DFT results

Crystal, Symmetry, Functional, G [GPa], Young's modulus of elasticity [GPa], Poisson's coefficient ν, Density [g cm⁻³], Inverse volume compressibility [GPa], Universal anisotropy factor A_U, observed
monoclinic NiSeO2, Pm, r²SCAN+U, 27.6, 70.7, 0.28, 5.27, 46.5, 1.4, -
NdHO, P4/nmm, DFT (r2SCAN), 61.1, 155, 0.27, 6.17, 113, 0.01, -
triclinic Pt2VS6, P-1, r²SCAN+rVV10, 22.9, 58.4, 0.28, 6.02, 33.5, 6.0, -
orthorhombic Sr2AlGe3, Pnma, DFT (r2SCAN), 32.0, 78.7, 0.23, 4.53, 48.4, 0.26, -
tetragonal Hf5Co4Cu, P4/mmm, DFT (r2SCAN), 76.6, 196, 0.28, 12.3, 147, 0.02, -
tetragonal Sc2Rh5SiB2, P4/mbm, DFT (r2SCAN), 109, 281, 0.29, 8.44, 226, 0.09, -
tetragonal Sc2VPd9, P4/mmm, DFT (r2SCAN), 74.0, 193, 0.31, 9.95, 167, 0.61, -
rhombohedral K4HgP2, R-3m, r²SCAN+rVV10, 9.2, 23.7, 0.30, 2.84, 19.2, 1.2, -
monoclinic Al(HPO4)(H2PO4)·H2O, P21/c, r²SCAN+rVV10, 36.8, 89.8, 0.22, 2.58, 50.1, 0.71, -
tetragonal RuIrCu, P4/nmm, DFT (r2SCAN), 143, 364, 0.27, 15, 259, 0.41, -
cubic ScMgPdCu, F-43m, DFT (r2SCAN), 36.2, 96.8, 0.34, 6.02, 99.2, 0.36, -
monoclinic ScAuSb2, Cm, DFT (r2SCAN), 24.4, 66.5, 0.36, 8.76, 78.6, 2.3, -
monoclinic dysprosium orthotantalate (DyTaO4), C2/c, DFT (r2SCAN), 78.9, 205, 0.30, 9.23, 166, 0.30, DyTaO4 (phase not stated): Young's modulus 135.45 GPa
orthorhombic CrCo6Ga5, Cmmm, DFT (r2SCAN), 92.4, 237, 0.28, 8.96, 182, 0.98, -
tetragonal RhIr2Al3, P4/mmm, DFT (r2SCAN), 127, 323, 0.28, 11.8, 240, 0.04, -
TiO, P1, r²SCAN+U, 95.6, 236, 0.23, 4.80, 147, 0.35, TiO (phase not stated): density 4.89 g/cm³ (298 K)
monoclinic Sc2MnFeSi2C, Cm, DFT (r2SCAN), 79.0, 196, 0.24, 4.52, 123, 0.51, -
monoclinic Ba2PdPt, P21/m, DFT (r2SCAN), 16.3, 43.0, 0.32, 7.96, 39.2, 0.22, -
orthorhombic GdNiC2, Amm2, DFT (r2SCAN), 100, 249, 0.24, 8.01, 154, 0.35, -
Ti3Mn2Fe, P4/mmm, DFT (r2SCAN), 67.2, 151, 0.12, 6.31, 67.2, 0.11, -
tetragonal BaAlGeF, P4/nmm, DFT (r2SCAN), 31.0, 77.9, 0.26, 4.81, 53.1, 0.17, -
monoclinic LaSc3Se6, P21/m, DFT (r2SCAN), 32.4, 83.7, 0.29, 5.11, 66.0, 0.43, -
PdGe2, Pnnm, DFT (r2SCAN), 47.4, 125, 0.32, 7.92, 109, 0.76, -
Sc5SbSe4, Immm, DFT (r2SCAN), 44.4, 113, 0.27, 5.14, 82.9, 1.6, -